Calculated properties

MgMo3Co4Ge4 [I-42m], (102) surface, no spin / r2SCAN+rVV10 / surface energy: 2.6 J/m^2
silicon nitride (Si3N4) [Imma, orthorhombic], (120) face / r2SCAN meta-GGA / surface energy: 2.3 J/m^2 [measured: Si3N4 (phase not stated): mean surface energy 1.8 J/m² (clean powder surface)]
B3Co4Fe3Lu2(0001) [P6/mmm, hexagonal] / r2SCAN meta-GGA / surface energy: 2.3 J/m^2
AgCu2S4Sb(112) [I-42m, tetragonal] / r2SCAN+rVV10 / surface energy: 0.5 J/m^2
diamond-cubic germanium(111) [Fd-3m, cubic] / r2SCAN meta-GGA / surface energy: 1.4 J/m^2 [measured: surface energy 1.06 J/m² ((111) face, specific surface energy of cleavage plane, near liquid nitrogen temperature)]
Fe2UO6 [P-31m], (10-10) surface / r2SCAN meta-GGA / surface energy: 1.1 J/m^2
MnP-type PtGe [Pnma], (101) surface / r2SCAN meta-GGA / surface energy: 1.2 J/m^2
BiNb6Sb(321) [Pm-3, cubic] / r2SCAN meta-GGA / surface energy: 2.0 J/m^2
S9Sc4Zr5(20-21) [P-6m2, hexagonal] / r2SCAN+rVV10 / surface energy: 1.5 J/m^2
Co3Pd2V(012) [Pmmm, orthorhombic] / r2SCAN meta-GGA (remark: perhaps lowered by a distortion) / surface energy: 1.9 J/m^2
Cu3O8TaTi2(20-1) [C2, monoclinic] / r2SCAN meta-GGA (remark: may be polar) / surface energy: 0.8 J/m^2
Fe2MnPd(103) [Immm, orthorhombic] / r2SCAN meta-GGA / surface energy: 2.0 J/m^2